{"formula": "Cd3Zn5S4Se4", "sg": "P3m1, no. 156", "case": "at a pressure of 4 GPa", "xc": "DFT (PBEsol)", "volume [Å3/atom]": 21.5}